DFT results

Formula & Space group & System & Theory & Result \\
\hline
tetragonal V$_3$O$_4$ & I4$_1$md, No. 109 & transition: Néel & r2SCAN linear response, mean field & mean-field Néel temperature by linear response 745 K \\
monoclinic SrV$_2$(P$_2$)(PO$_4$)$_2$ & C2/m, No. 12 & transition: Néel & r2SCAN+U linear response & mean-field Néel temperature by linear response 536 K; Curie-Weiss temperature by linear response -574 K; magnon bandwidth by linear response 43 meV; magnon speed by linear response 19.8 km/s \\
KCoF4 & Cmcm & transition: Néel & r2SCAN linear response, mean field & mean-field Néel temperature by linear response 539 K \\
monoclinic CoFeF$_6$ & P2$_1$/c, No. 14 & transition: Néel & r2SCAN linear response, mean field & mean-field Néel temperature by linear response 593 K \\
BaFe2O4 & P6322 & - & r2SCAN linear response, mean field & mean-field Néel temperature by linear response 1669 K \\
tetragonal K$_2$NiPdF$_6$ & P4/m, No. 83 & transition: Néel & PBE+U linear response, mean field & mean-field Néel temperature by linear response 589 K \\
cubic MnO & F-43m, No. 216 & transition: Néel & r2SCAN linear response, mean field & mean-field Néel temperature by linear response 469 K \\
monoclinic CoF$_3$ & C2/c, No. 15 & - & r2SCAN linear response & mean-field Néel temperature by linear response 471 K \\
orthorhombic LuMoI$_2$Cl$_4$ & Pmma, No. 51 & transition: Néel & r2SCAN linear response, mean field & mean-field Néel temperature by linear response 495 K \\
tetragonal CrO & P4$_2$/mmc, No. 131 & transition: Néel & r2SCAN linear response, mean field & mean-field Néel temperature by linear response 787 K \\
K2NiCoCl6 & P4/mmm & transition: Néel & r2SCAN+U linear response & mean-field Néel temperature by linear response 387 K; Curie-Weiss temperature by linear response -361 K; magnon bandwidth by linear response 123 meV; magnon speed by linear response 31.8 km/s \\
Cu3Fe5S8 & Pmc21 & - & r2SCAN linear response, mean field & mean-field Néel temperature by linear response 1411 K \\
rhombohedral AcMoO$_3$ & R-3c, No. 167 & - & r2SCAN linear response, mean field & mean-field Néel temperature by linear response 941 K \\
orthorhombic TlPdBr$_3$ & Cmcm, No. 63 & transition: Néel & r2SCAN linear response, mean field & mean-field Néel temperature by linear response 421 K \\
TbFeO3 & Pnma & - & r2SCAN linear response, mean field & mean-field Néel temperature by linear response 837 K \\
CuCdO2 & Pmma & - & r2SCAN linear response, mean field & mean-field Néel temperature by linear response 405 K \\